Compound & Symmetry & System & Method & Remark & Calculated band gap [eV] & expt. \\
\hline
Bi-IV & Cmce & -1% uniaxial strain along [010] & GGA-PBEsol & - & 0.00 & Bi (phase not stated): band gap 0.8 eV (monolayer, planar honeycomb bonded to SiC(0001), topologically nontrivial gap) \\
NbW$_2$MoTe$_8$ (niobium tungsten molybdenum telluride) & P3m1, no. 156 & - & r2SCAN+rVV10 & - & 0.00 & - \\
La3Cu3Bi4 & I-43d & +2% uniaxial strain along [110], other dimensions held & HSE & - & 0.52 & - \\
Rb2ScRuO6 & Fm-3m & in the K2ScRuO6 lattice & LDA & - & 0.00 & - \\
MnTeS$_2$ & R$\bar{3}$m, no. 166 & (0001) biaxial strain, ε$_∥$ = +2%, ε$_⊥$ = 0 & PBEsol+DMFT & - & 0.00 & - \\
C$_2$H$_8$ClN$_5$O & P$\bar{1}$, no. 2 & - & B3PW91 & - & 6.18 & - \\
Ge$_2$S$_2$SeTe & Cm, no. 8 & - & LDA & - & 0.00 & - \\
Hf3Co2Ga3 & P-62m & on the lattice of Ti3Co2Ga3 & GGA-PBEsol & - & 0.00 & - \\
MgWSe$_4$ (magnesium tungsten selenide) & P2/c, no. 13 & - & r2SCAN+rVV10 & - & 0.00 & - \\
CsNa2TaSe3O & Cm & - & GW (G0W0@HSE06) & - & 4.64 & - \\
Sc4Sb2Se9 & Cm & - & LDA & - & 0.72 & - \\
MgSc$_2$SiSe$_6$ & R$\bar{3}$, no. 148 & - & GW (G0W0@r2SCAN) & - & 1.70 & - \\
Rb$_2$TaBr$_6$ (rubidium tantalum bromide) & Fm$\bar{3}$m, no. 225 & using the K$_2$TaBr$_6$ cell parameters & LDA & - & 0.00 & - \\
Ni$_2$Pd$_2$Si (nickel palladium silicide) & Cmmm, no. 65 & - & PBEsol+DMFT & - & 0.00 & - \\
intermetallic LiErNiSn & F$\bar{4}$3m, no. 216 & - & HSE & doubtful & 0.51 & - \\
Ge$_5$C$_7$ & Cm, no. 8 & (001) biaxial strain, ε$_∥$ = -3.6%, ε$_⊥$ = 0 & LDA & - & 0.00 & - \\